AgH4WNSe4 (space group I-4) by HSE06+D3 -> crystallographic density D_x 5.095 g/cm^3, average nearest-neighbor distance 1.765 Å, lattice constant a 8.262 Å, lattice parameter c 5.974 Å, mean distance between the Se site and its first-shell neighbors 2.331 Å
AsAlNSb (space group P3m1) by r²SCAN -> crystallographic density D_x 4.740 g/cm^3, average nearest-neighbor distance 2.175 Å, lattice constant a 4.034 Å, lattice parameter c 5.908 Å, ⟨d⟩ from the As site to its 3 NNs 2.342 Å
Tl2Te5 (space group Cmc21) by r2SCAN+rVV10 -> crystallographic density D_x 6.992 g/cm^3, average nearest-neighbor distance 2.971 Å, lattice constant a 4.470 Å, unit cell dimension b 16.75 Å, lattice parameter c 13.28 Å, ⟨d⟩ from the Tl site to its 4 NNs 3.140 Å
IrRu7 (space group P-6m2) by r²SCAN -> crystallographic density D_x 13.69 g/cm^3, average nearest-neighbor distance 2.643 Å, lattice constant a 2.710 Å, lattice parameter c 17.15 Å, ⟨d⟩ from the Ir site to its 12 NNs 2.701 Å